DFT results

| Formula | Space group | Method | Remark | Result |
|---|---|---|---|---|
| AgIn2PSe2 | I-4m2 | GGA-PBEsol | - | single-crystal elastic constant C44 23.34 GPa; polycrystalline Poisson's ratio ν (Hill average) 0.357; longitudinal acoustic velocity (polycrystalline average) 3.878 km s⁻¹; transverse sound velocity vt of the polycrystalline aggregate 1.831 km s⁻¹; Debye temperature ΘD from the average sound velocity 205.3 K |
| CrTiCN | P4mm | r²SCAN | doubtful | single-crystal elastic constant C44 163.8 GPa; polycrystalline Poisson's ratio ν (Hill average) 0.213; longitudinal acoustic velocity (polycrystalline average) 9.448 km s⁻¹; transverse sound velocity vt of the polycrystalline aggregate 5.707 km s⁻¹; Debye temperature ΘD from the average sound velocity 889.9 K |
| SrAg₂SeTe | #156 | MACE-MPA-0 (machine-learned potential) | - | single-crystal elastic constant C44 6.79 GPa; polycrystalline Poisson's ratio ν (Hill average) 0.365; longitudinal acoustic velocity (polycrystalline average) 3.045 km s⁻¹; transverse sound velocity vt of the polycrystalline aggregate 1.404 km s⁻¹; Debye temperature ΘD from the average sound velocity 155.9 K |
| NbAu₂Ag | #160 | MACE-MPA-0 (machine-learned potential) | - | single-crystal elastic constant C44 37.70 GPa; polycrystalline Poisson's ratio ν (Hill average) 0.413 |